DFT results

| Formula | Space group | Case | Method | Result |
|---|---|---|---|---|
| Ga2SbAs | P-6m2, no. 187 | - | AM05 | D(E) averaged from about 0.4 eV below to about 0.4 eV above E_F 0.417 states/eV per atom |
| UWB4 | Cmmm | +3% biaxial strain in the (001) plane, other dimensions held | DFT-r2SCAN | D(E) averaged from about 0.4 eV below to about 0.4 eV above E_F 0.475 states/eV per atom; degree of spin polarisation around E_F 31.90 % |
| ZrTa3Pt2Ge4 | P1, no. 1 | P1-type order, 44% pairs of dissimilar atoms | DFT-r2SCAN | D(E) averaged from about 0.4 eV below to about 0.4 eV above E_F 0.354 states/eV per atom; energy relative to the ordered Cm structure -2.986 meV per atom |
| MnZn12 | Im-3 | - | DFT (LDA) | D(E) averaged from about 0.4 eV below to about 0.4 eV above E_F 0.430 states/eV per atom; degree of spin polarisation around E_F -8.62 %; maximum spin magnetic moment on a single atom 2.357 μ_B |
| Hf2Sn3Se10 | C2/m, no. 12 | (001)-plane biaxial strain: -1.5% | r2SCAN+D3(BJ) | D(E) averaged from about 0.4 eV below to about 0.4 eV above E_F 0.156 states/eV per atom; energy difference ΔE with respect to the unstrained lattice 3.255 meV per atom; half-trace of the in-plane stress tensor (compression negative) -1.279 GPa |
| V3Pd7 | C2/m, no. 12 | nonmagnetic calculation | DFT-r2SCAN | D(E) averaged from about 0.4 eV below to about 0.4 eV above E_F 1.057 states/eV per atom; relative energy vs. FM start 181.8 meV per V atom |
| WOCl2 | C2/m, no. 12 | - | r2SCAN+rVV10 | D(E) averaged from about 0.4 eV below to about 0.4 eV above E_F 0.242 states/eV per atom |
| Fe4ZnGa | C2/m, no. 12 | magnetic ordering: UUD | DFT-PBEsol | D(E) averaged from about 0.4 eV below to about 0.4 eV above E_F 0.932 states/eV per atom; degree of spin polarisation around E_F 5.72 %; maximum spin magnetic moment on a single atom 2.139 μ_B; energy relative to the FM-initialized state 141.2 meV per Fe atom |
| Ti5SSe8Te | P3m1 | - | r2SCAN+D3(BJ) | D(E) averaged from about 0.4 eV below to about 0.4 eV above E_F 0.330 states/eV per atom |
| Zr2Ti2Fe2As3 | Amm2 | - | DFT-PBEsol | D(E) averaged from about 0.4 eV below to about 0.4 eV above E_F 0.882 states/eV per atom |
| TaMnSe5 | P21/m, no. 11 | nonmagnetic calculation | DFT-HSE06 | D(E) averaged from about 0.4 eV below to about 0.4 eV above E_F 0.270 states/eV per atom |
| Cu4Ag2Al9 | C2/m | +0.75% uniaxial strain along [010] | DFT-PBEsol | D(E) averaged from about 0.4 eV below to about 0.4 eV above E_F 0.325 states/eV per atom; energy difference ΔE with respect to the unstrained lattice 0.332 meV per atom; axial stress under uniaxial loading (tensile positive) 0.913 GPa |